Calculated properties

Rb₂(NO₂)I (Cm, no. 8) was studied in DD-r2SCANH with spin-orbit coupling, where its theoretical band gap equals 6.53 eV.